Simulation summary

amorphous-phase InGaZnO4, O atom (bonded to 1 In, 1 Ga and 1 Zn; 3.18 Å from the defect) at an O vacancy (charge 0; the missing O was bonded to 2 Ga and 1 Zn; nearest metals Ga at 1.6 Å, Zn at 1.6 Å, Ga at 1.7 Å, Zn at 3.1 Å and In at 3.3 Å)
functional: HSE06 on r2SCAN geometries
remark: such values missed their lab check; a learned potential made the glass
¹⁷O QCC (C_Q): 5.86 MHz

Si-doped polar orthorhombic (Pca2_1) HfO2 with Si on 6.25% of the cation sites and uncompensated vacancies on 3.12% of the O sites, mechanically free, single Hf30Si2O62 SQS, monodomain, long axis as 1, polarization as 3, sign of P taken from the fluorite reference
functional: PBEsol
remark: not checked against measurements
e33: -1.57 C/m²
e31: -1.21 C/m²
e32: -0.99 C/m²
e15: -0.18 C/m²
e24: 0.86 C/m²

surface decomposition of CH2CNH* to CH2CN* + H* on the Si termination of NiSi2(111)
functional: RPBE//rev-vdW-DF2
reaction barrier measured from the adsorbed reactant: 1.50 eV
apparent activation energy relative to the gas-phase reactant: 0.37 eV

(11-20) slab in vacuum with 10 cation layers cleaved from bulk wurtzite GaN (space group P6_3mc), 3 HF(ads) per side per cell, cell area 29 Å²
functional: r2SCAN+rVV10
remark: not checked against measurements; some molecules are loosely bound and turn easily; sensitive to the arrangement of H
mean bond length of F bound to 1 cation (at the face with the lower vacuum level): 1.82 Å
mean Bader charge of F bound to 1 cation (at the face with the lower vacuum level): -0.77 e
average bond length of 3-fold cation-coordinated NH at the termination with the lower vacuum level: 1.96 Å
average net Bader charge of NH with 3 cation neighbors at the lower-vacuum-level surface: -1.02 e
average bond length of 2-fold cation-coordinated NH2 at the termination with the lower vacuum level: 1.99 Å
average net Bader charge of NH2 with 2 cation neighbors at the lower-vacuum-level surface: -0.44 e

tricarbonyl(2,3-dimethylbutadiene)ruthenium adsorbed on bare TiN(100), undissociated, 0.86 molecules/nm²
functional: vdW-DF2
length of the shortest adsorbate-to-surface O-Ti bond: 2.22 Å

Fe on W's site beside a vacancy of Se in free-standing monolayer 2H-WSe2
functional: r2SCAN+rVV10
remark: such values missed their lab check
ε(+1/0) − E_v: 0.15 eV
donor ionization energy (+1/0): 1.55 eV
charge-state transition energy E(+1/0) on the absolute vacuum scale: -5.19 eV
acceptor ionization energy (0/−1): 1.15 eV
E_c − ε(0/−1): 0.55 eV
charge-state transition energy E(0/-1) on the absolute vacuum scale: -4.20 eV

(La_Hf, V_O) defect pair at the 180° domain wall parallel to (110) in the polar orthorhombic Pca2₁ phase of Hf0.5Zr0.5O2, tetragonal distortion pattern reversed, polar layers aligned, cation layers alternating along c, charge state +1, defect pair at (0, 0, 0) and (0.25, -0.25, 0.25) in the nonpolar parent cell, 3-fold coordinated O site, wall area 74 Å² per pair
functional: r2SCAN+rVV10
remark: not checked against measurements; the defect changes its form as the wall passes; a layer can be half reversed, so the wall's places are only nominal; uncorrected for its images' field, which can attract the wall
defect–domain-wall binding energy (positive = attractive): 1.061 eV

K + K system (two neutral atoms in free space), lowest potential curve found, separated-atom asymptote set to zero
functional: scalar-relativistic PBE0
remark: not checked against measurements
pair interaction energy at an interatomic distance of 0.5 Å: 841.9 eV
pair interaction energy at an interatomic distance of 0.6 Å: 516.7 eV
pair interaction energy at an interatomic distance of 0.7 Å: 338.5 eV
pair interaction energy at an interatomic distance of 0.8 Å: 218.6 eV
pair interaction energy at an interatomic distance of 0.9 Å: 142.0 eV
pair interaction energy at an interatomic distance of 1 Å: 96.39 eV